r2SCAN on r2SCAN+rVV10 geometries predicts that a surface O atom (bonded to Zr, and to Hf of the adsorbate; accepting an H bond from O; 0.3 Å above the adsorbate-free surface's top heavy atom) beside the adsorbed product of the step O-Hf(C5H5)(NMe2)2* + H2O → O-Hf(C5H5)(NMe2)(OH)* + HNMe2 (earlier: HfCp(NMe2)3 binds at O-H and loses NMe2 as HNMe2) on monoclinic ZrO₂(1̄11) hydroxylated to 4.5 bridged OH groups/nm² (0.75 nm⁻² coverage) (remark: the product may have lower forms) has an O Bader charge (ground state) of -1.24 e and a Bader charge on core-ionised O, counting the hole's positive charge of -0.76 e.
r2SCAN meta-GGA gives the (Vac_Sn–Vac_O) defect complex in alpha-SnO (in the q = 0 charge state) a mean QTAIM charge q(O) of 2 atoms 2.4 Å from the centre of the defect of -1.28 e, a mean QTAIM charge q(Sn) of 2 atoms 2.9 Å from the centre of the defect of 1.25 e, a Bader charge of one Sn atom 3.0 Å from the defect center of 1.25 e, a mean QTAIM charge q(O) of 3 atoms 3.1 Å from the centre of the defect of -1.30 e, a Bader charge of one Sn atom 3.7 Å from the defect center of 1.33 e and a mean QTAIM charge q(Sn) of 2 atoms 3.8 Å from the centre of the defect of 1.33 e.
r2SCAN on r2SCAN+rVV10 geometries predicts that an O atom (bonded to C, and to Al of the surface; accepting an H bond from O) of intact adsorbed hexafluoroacetylacetone (enol) on clean α-Al₂O₃(0001) (0.73 nm⁻² coverage) (remark: at best metastable, as a reacted form is lower; a bond of the surface opens) has an O Bader charge (ground state) of -1.31 e, a Bader charge on core-ionised O, counting the hole's positive charge of -0.74 e and a Bader electron gain ΔN of the adsorbate in response to core ionization (overestimates the transferred charge) of 0.22.
r2SCAN on r2SCAN+rVV10 geometries gives a surface O atom (bonded to Si, and to Zr of the adsorbate; 0.3 Å below the adsorbate-free surface's top heavy atom) beside the adsorbed product of the step O-SiMe3* + ZrCl4 → O-ZrCl3* + SiMe3Cl (earlier: SiMe3(NMe2) binds at O-H and loses NMe2 as HNMe2) on α-cristobalite SiO₂(101) slab with single (Q3) silanols at a coverage of 4.9 nm⁻² (0.61 nm⁻² coverage) (remark: the product may have lower forms) an O Bader charge (ground state) of -1.43 e and a Bader charge on core-ionised O, counting the hole's positive charge of -0.83 e.
r2SCAN on r2SCAN+rVV10 geometries predicts that an O atom (bonded to C and Si, and to Si of the surface; one of 3 alike) of intact adsorbed Si(OEt)4 on Si-terminated bare CoSi₂(111) surface (outermost trilayer Si-Co-Si) (0.91 nm⁻² coverage) has an O Bader charge (ground state) of -1.45 e, a Bader charge on core-ionised O, counting the hole's positive charge of -0.89 e, a Bader electron gain ΔN of the adsorbate in response to core ionization (overestimates the transferred charge) of 0.51 and a full span of initial-state O 1s XPS shifts within the set of like atoms (highest − lowest) of 0.31 eV.
r2SCAN on r2SCAN+rVV10 geometries predicts that a surface O atom (bonded to H and 2 Hf, and to Hf of the adsorbate; 0.5 Å below the adsorbate-free surface's top heavy atom) beside reacted HfBr4 (split into Br3Hf (on Hf and O) and Br (on Hf)) on hydroxylated monoclinic HfO2(-111), with 2.3 terminal OH and 2.3 bridging OH per nm² (coverage 0.76 per nm²) (remark: other products may be lower) has an O Bader charge (ground state) of -1.34 e and a Bader charge on core-ionised O, counting the hole's positive charge of -0.85 e.
r2SCAN on r2SCAN+rVV10 geometries gives a surface O atom (bonded to H and Si, and to Hf of the adsorbate; level with the adsorbate-free surface's top heavy atom; one of 2 alike) beside intact adsorbed HfF4 on Si(100)-2×1 surface saturated with H–Si–Si–OH dimers, all oriented the same way within a row (0.85 nm⁻² coverage) an O Bader charge (ground state) of -1.44 e, a Bader charge on core-ionised O, counting the hole's positive charge of -0.94 e and a full span of initial-state O 1s XPS shifts within the set of like atoms (highest − lowest) of 0.05 eV.
r2SCAN meta-GGA gives the (Vac_Y–F_O) defect complex in cubic Y₂O₃ (charge -2, on the Y site with 6 O at 2.28 Å, atom: O with 3 Y at 2.13 to 2.24 Å, 2.6 Å from the defect) a net Bader charge on O in the ground state of -1.42 e and a Bader charge difference Δq of O (defective minus pristine crystal) of 0.05 e.